Calculated properties

Task: estimate the B3LYP-D4/C-PCM result for the aqueous cleavage of the Si-O bond of Si(CH3)(OH)2-OSiH3 (a cluster model of a low-k organosilicate) by HF with acetic acid (associative route in 1 M pre-associated etchant with 3 extra explicit solvent waters) (remark: this method missed its lab check).
Answer: free energy rise between the two structures that determine the ωB97M-V barrier (25 °C) 58.7 kJ mol⁻¹

Task: estimate the ωB97M-V/SMD//B3LYP-D4 with no outer waters result for [GeF5(OH)]²⁻ in aqueous solution (singlet state, octahedral geometry).
Answer: orbital energy of the HOMO -10.543 eV, orbital energy of the possibly diffuse LUMO 0.937 eV, ΔE_solv (continuum model) -882.4 kJ mol⁻¹ and dipole moment in the center-of-mass frame 2.26 D

Task: estimate the RPBE//rev-vdW-DF2 result for cyclo[CH2CH2CHCHCH]* → CpH* + H* on Pt(111).
Answer: activation energy (Ea) relative to the adsorbed reactant state 0.89 eV

Task: estimate the HSE06-D3(BJ)//r²SCAN+rVV10 result for dicarbonyl(methylcyclopentadienyl)(nitrosyl)molybdenum adsorbed on methylated a-SiO2 representing SiOCH, with surface densities of 2.8 nm⁻² for Si-CH3 and 1.4 nm⁻² for OH (1.45 nm² of surface per supercell) (remark: not checked against measurements; one patch of a glass that a learned potential made; the slab may have a lower form).
Answer: molecular ΔE_ads (negative for binding) -0.92 eV

Q: What does HSE06 hybrid DFT give for an O monovacancy (VO) in baddeleyite-type HfO2 (O site with 4 Hf ligands, mean bond length 2.20 Å, net spin moment 1 μB when the charge is -1 and 2 μB when it is -2) (remark: the spin is unsure)?
A: The double acceptor level (2-/-) above Ev is 5.66 eV and the double acceptor level (2-/-) below Ec is 0.06 eV.

Q: What does transition-state theory on r²SCAN-D4//PBE0-D3(BJ) give for the gas-phase reaction AlH2(NEt2) → AlH + HNEt2 (remark: not checked against measurements; the program warned about an electronic state)?
A: The log10 k_uni (s⁻¹) in the high-pressure limit at 200 °C is -15.3, the log10 k_uni (s⁻¹) in the high-pressure limit at 300 °C is -10.3 and the log10 k_uni (s⁻¹) in the high-pressure limit at 400 °C is -6.7.

Task: estimate the r2SCAN meta-GGA result for an O atom (bonded to 4 In; 2.80 Å from the defect) at an O vacancy holding one H (charge -1; as H on metal; the missing O was bonded to 4 In; nearest metals In at 2.2 Å, In at 2.2 Å, In at 2.2 Å, In at 2.3 Å and In at 3.6 Å) in a-InGaZnO (In:Ga:Zn = 10:1:1) (remark: not checked against measurements; a learned potential made the glass; it may ionize in a larger cell; metals trap two of the electrons, and in HSE06 such forms are almost never as stable as charge +1; without the cell's charged background, about 0.2 eV higher per unit of positive charge; with the core hole its sign may differ).
Answer: initial-state O 1s core-level binding energy shift relative to the O average in the defect-free film -0.40 eV and change in the atom's initial-state O 1s binding energy on introducing the defect -0.07 eV

Q: What does transition-state theory on HSE06-D3(BJ)//r²SCAN+rVV10 give for the reaction Zn(CH3)2(g) → ZnCH3* + CH3* (dissociative adsorption; ZnCH3 goes to the P atom and CH3 to the In atom) at two top atoms that surface each other across a trough (bare In and bare P) on clean InP (110) facet (slab model with a 1.47 nm² lateral cell) (remark: r2SCAN+rVV10 missed its lab check on barriers)?
A: The log10 k_ads→TS (k in s⁻¹) at 400 °C is 11.6, the log10 k_ads→TS (k in s⁻¹) at 550 °C is 11.9 and the log10 k_ads→TS (k in s⁻¹) at 700 °C is 12.1.

Task: estimate the r2SCAN meta-GGA result for Zn substituting for Ni at the Σ3 (112)[1-10] symmetric tilt grain boundary in CsCl-type NiAl (2.49 solute atoms per nm²).
Answer: min. Zn-Ni interatomic distance, d_min 2.42 Å, min. Zn-Al interatomic distance, d_min 2.52 Å and expansion normal to the boundary relative to the clean boundary 0.06 Å

Task: estimate the rev-vdW-DF2 result for free-standing 2H-WS2 monolayer containing Mo_W beside V_S.
Answer: equilibrium charge state at midgap 0.00 e

Task: estimate the LAK on r²SCAN geometries result for an O atom (bonded to 1 In, 1 Ga and 1 Zn; 3.53 Å from the defect) at interstitial H (charge -1; as H on metal; nearest metals Ga at 1.5 Å, Ga at 2.8 Å, Zn at 3.0 Å, Ga at 3.1 Å and Zn at 3.7 Å) in low-density amorphous InGaZnO4 (5.24 g/cm³) (remark: such values missed their lab check; a learned potential made the glass; usually not the lowest form at this charge).
Answer: ¹⁷O quadrupole coupling C_Q (eQV_zz/h) 4.84 MHz

Q: What does PBE0-D3(BJ)/SMD//B3LYP-D4 with no outer waters give for [Ni(H2O)6]^2+ + N2H4 <=> [Ni(N2H4)(H2O)5]^2+ + H2O (aqueous) (ligand, in any protonation state: hydrazine) (remark: the same calculation in ωB97M-V/SMD missed its lab check; the method's mean absolute error on like measurements is 8.8 log units)?
A: The log10 of the stability constant at 25 °C is 7.0.

Task: estimate the one-shot HSE06 on r²SCAN+rVV10 orbitals and geometries result for a free-standing (100) film of 6 cation layers cut from monoclinic (P21/c) Hf0.5Zr0.5O2 (Hf and Zr in alternate planes, with 2 × (O replaced by 2 F) on each face per 27 Å² cell) (remark: this method missed its lab check; the k-mesh can miss a band edge).
Answer: ionisation energy I from bulk Ev (mean of top and bottom faces) 8.38 eV

Task: estimate the HSE06 + transition-state theory with a kT/h prefactor result for an O vacancy near the a-Al2O3/ZnO(11-20) interface (3.8 Å into the ZnO from interface 1, total charge +1, reaction: H in the O vacancy → the vacancy + H on a nearby anion) (remark: one path at one site in one model; not checked against measurements).
Answer: log10(kf/s⁻¹) with zero-point energy correction at 125 °C -12.5 and log10(kf/s⁻¹) with zero-point energy correction at 400 °C -1.9

Q: What does DFT (PBEsol) give for polar orthorhombic (Pca21) Hf0.5Zr0.5O2 with Te on 3.12% of the cation sites (zero external stress, random alloy modelled by one Zr16Hf15TeO64 SQS) (remark: not checked against measurements)?
A: The K_VRH is 211 GPa and the Hill-averaged shear modulus is 106 GPa.

Q: What does HSE06 + Boltzmann transport with a constant mean free path give for SnIrHf (P-62m) (r2SCAN lattice parameters and atomic positions) (remark: the same calculation in r2SCAN missed its lab check; so anisotropic that a polycrystal's value can lie far from the mean; numerically unsure, as it hardly conducts in one direction)?
A: The normal Hall coefficient at 295 K (low field along a, negative for n-type conduction) is 21.2 ×10⁻¹⁰ m³/C, the normal Hall coefficient at 295 K in a weak magnetic field parallel to c (negative for n-type conduction) is 93.0 ×10⁻¹⁰ m³/C and the direction-averaged ordinary low-field Hall coefficient RH at 295 K (negative for electrons) is 45.1 ×10⁻¹⁰ m³/C.

Q: What does LAK on r²SCAN geometries give for a Zn atom (bonded to 5 O; 3.57 Å from the defect) at interstitial H (charge -1; as H on metal; nearest metals Ga at 1.6 Å, Ga at 2.5 Å, Ga at 2.8 Å, Ga at 3.0 Å and Ga at 3.3 Å) in Ga-Zn-O in the amorphous phase (Ga:Zn at. ratio 5:1) (remark: such values missed their lab check; a learned potential made the glass; usually not the lowest form at this charge)?
A: The nuclear quadrupole coupling constant C_Q of ⁶⁷Zn is -8.8 MHz.

Task: estimate the r2SCAN meta-GGA result for the interstitial N-N pair in Cu (Fm-3m) (supercell, N_sites = 108) (remark: not checked against measurements).
Answer: binding energy (most stable structure identified, positive for attraction and negative for repulsion) 0.150 eV

Q: What does r²SCAN+rVV10 give for EtOH adsorbed on hydroxylated rutile SnO2(110), with 4.7 terminal OH and 4.7 bridging OH per nm² (not dissociated, surface concentration 0.78E14 cm-2)?
A: The shortest H···O hydrogen-bond distance (surface O-H donor) is 1.64 Å and the largest adsorption-induced change in O-H bond length is 0.021 Å.

Task: estimate the RPBE//r²SCAN+rVV10 result for the reaction MoO2Cl* → MoO2* + Cl* (further dissociation; following MoO2Cl2 → MoO2Cl* + Cl*; the grafted Mo is bonded to one N and one Ti of the surface) on clean TiN(100) (slab model with a 1.16 nm² lateral cell) (remark: not checked against measurements; other bonds change too).
Answer: forward activation energy 1.17 eV and activation energy for the back reaction 0.27 eV

Task: estimate the ωB97M-V//ωB97X-D3(BJ) result for gaseous Ta(O)H(OiPr) (name: hydrido(isopropoxo)oxotantalum) (remark: not checked against measurements).
Answer: AEA 1.04 eV

Task: estimate the HSE06 ΔSCF on r²SCAN+rVV10 geometries result for a C atom (in C5H8O2; bonded to 2 C and O) of reacted acetylacetone (enol) (inserted into a surface Si-Si bond) on (OH + H)/Si(100)-(2×1) (one pair per dimer, all OH on one side of the row) (coverage 0.85 × 10¹⁴ cm⁻²) (remark: other products may be lower).
Answer: C 1s core-level binding energy (CLBE, from the surface's pre-adsorption vacuum level, aligned to one measured peak) 290.72 eV

Q: What does ωB97X-D3(BJ) give for the gas-phase addition WOCl4 + BCl3 → W(BCl2O)Cl5?
A: The W Hirshfeld charge (product) is 0.65 e and the B Hirshfeld charge (product) is 0.22 e.

Q: What does B2GP-PLYP-D3(BJ)//ωB97X-D3(BJ) give for the gas-phase dissociative electron attachment e⁻ + Si(nBu)F2 → SiF2 + nBu⁻ (remark: not checked against measurements)?
A: The thermochemical threshold at 0 K is 1.78 eV.

Task: estimate the transition-state theory on ωB97M-V//r²SCAN+rVV10 result for the reaction N-H* + Hf(MeCp)2Me2 → N-Hf(MeCp)2Me* + CH4 (Hf(MeCp)2Me2 = dimethylbis(methylcyclopentadienyl)hafnium) on a-Si3N4 with 4.3 NH2/nm² and 4.3 NH/nm² (2.33 nm² surface unit cell, gas-phase pressure of 10 Pa) (remark: not checked against measurements; its edge-sharing tetrahedra may be unusually reactive; one patch of a glass that a learned potential made; the slab has a lower form).
Answer: EA (Arrhenius) for volatile product desorption at 250 °C 0.11 eV and lg(k_des/s⁻¹) for gaseous product desorption, T = 250 °C 12.4

Q: What does r²SCAN+rVV10//rev-vdW-DF2 give for SiCl3OC(CH3)(CHC(CH3)(O))(ads) → acac(ads) + SiCl3(ads) on CoSi(100) (Co/Si-terminated) (acac: acetylacetonate) (remark: the same calculation in rev-vdW-DF2 missed its lab check; only an estimate, as no saddle converged; the slab's lower magnetic state isn't used)?
A: The transition-state energy relative to the gas-phase reactant is -1.57 eV.

Task: estimate the r²SCAN ΔSCF on HSE06 geometries result for an O atom (bonded to 2 Si at 1.60 Å with an angle of 158°; 3.0 Å into the amorphous SiO2 from the SiO2/Hf0.5Zr0.5O2 interface nearest the channel's upper face) in a stack of Hf0.5Zr0.5O2 on Si(001) with an interfacial SiO2 layer (remark: atoms' shifts narrowly missed their lab check; one small model of the interface).
Answer: O 1s core-level shift relative to the mean binding energy inside the amorphous SiO2 on the channel's top face -0.07 eV

Q: What does LAK on r²SCAN geometries give for Fd-3m Si_(1−x)C_x with x = 1.85% (9.2×10²⁰ substitutional C atoms per cm³) (neutral dopants on a regular lattice, r2SCAN cell of the dopant-free crystal, SOC off) (remark: the same calculation in HSE06 missed its lab check; other states lie between the host-like edges)?
A: The theoretical Δ(EC − EV) on doping for the host-like band edges is -0.021 eV.

Q: What does dielectric-dependent r²SCAN hybrid on r²SCAN geometries give for substitutional B on the C site at the C-core 90° Shockley partial in the basal plane of SiC (P6_3mc) (4H polytype, Burgers vector 1/3⟨1-100⟩, line along ⟨11-20⟩, glide plane (0001), core structure: glide set, with the single-period reconstruction, one defect per 12.3 Å of line) (remark: the same calculation in r2SCAN missed its lab check in Si)?
A: The defect–dislocation interaction energy at defect charge q = -1, with attraction counted as positive is 1.13 eV.

Task: estimate the B2GP-PLYP-D3(BJ)//ωB97X-D3(BJ) result for the gas-phase dissociative electron attachment e⁻ + GeEt3 → GeEt2⁻ + C2H5 (remark: not checked against measurements).
Answer: thermochemical threshold at 0 K 1.35 eV

Task: estimate the ωB97M-V//PBE0-D3(BJ) in PySCF result for the gas-phase reaction Al(C2H5)2(CH3) → Al(C2H5)(CH2)(CH3) + CH3 (remark: not checked against measurements).
Answer: ΔrH(298 K) 343.7 kJ mol⁻¹

Q: What does HSE06 on r²SCAN geometries give for an In atom (bonded to 6 O; 3.54 Å from the defect) at interstitial H (charge +1; as a hydroxyl; nearest metals In at 2.6 Å, In at 2.6 Å, In at 2.6 Å, In at 3.1 Å and In at 3.5 Å) in In2O3 with an amorphous structure (remark: such values missed their lab check, which had only other elements; a learned potential made the glass)?
A: The ¹¹⁵In NMR quadrupolar coupling parameter C_Q is 141 MHz.